DFT results

r2SCAN+rVV10 run on bare cubic TaN(100), distorted, Sn atom (in C6H18N3Sn; bonded to 3 N, and to Ta of the surface) of reacted Sn(NMe2)4 (split into C6H18N3Sn (on Ta) and C2H6N (on Ta)), coverage 0.65 per nm² (remark: the thin slab distorts; the surface is metastable, as it has a lower form; other products may be lower) finished: shortest Sn–N bond length = 2.05 angstrom, maximum Sn–N bond length = 2.28 angstrom, Sn–Ta(surf) bond length = 2.82 angstrom, height above the topmost non-hydrogen atom of the adsorbate-free surface = 1.9 angstrom